[PBEsol on r²SCAN geometries] cubic titanium carbide (TiC) [#225], Cu impurity, rich limits set by the pure elements or spontaneous vacancies, ignoring other compounds (remark: the same calculation in r2SCAN missed its lab check; this route is in doubt): equilibrium E_a for Ti-vacancy-assisted diffusion from the ground-state site, Ti-rich = 9.24 eV, C-rich equilibrium activation enthalpy of diffusion via V_Ti, with its most stable site as the zero of energy = 7.23 eV
[optB86b-vdW on r²SCAN geometries] tetragonal dititanium nitride (Ti₂N) [#136], Al impurity, rich limits set by the pure elements or spontaneous vacancies, ignoring other compounds (remark: the same calculation in r2SCAN missed its lab check): equilibrium E_a for Ti-vacancy-assisted diffusion from the ground-state site, Ti-rich = 5.94 eV, N-rich equilibrium activation enthalpy of diffusion via V_Ti, with its most stable site as the zero of energy = 3.76 eV
[optB86b-vdW on r²SCAN geometries] hexagonal pentatitanium trisilicide (Ti₅Si₃) [#193], Co impurity, rich limits set by the pure elements or spontaneous vacancies, ignoring other compounds (remark: the same calculation in r2SCAN missed its lab check): equilibrium E_a for Ti-vacancy-assisted diffusion from the ground-state site, Ti-rich = 6.30 eV, Si-rich equilibrium activation enthalpy of diffusion via V_Ti, with its most stable site as the zero of energy = 4.05 eV
[DFT-r2SCAN] hexagonal titanium diboride (TiB₂) [#191], W impurity, rich limits set by the pure elements or spontaneous vacancies, ignoring other compounds (remark: this method missed its lab check; may not be converged with the cell's size; this route is in doubt): equilibrium E_a for Ti-vacancy-assisted diffusion from the ground-state site, Ti-rich = 12.36 eV, B-rich equilibrium activation enthalpy of diffusion via V_Ti, with its most stable site as the zero of energy = 9.00 eV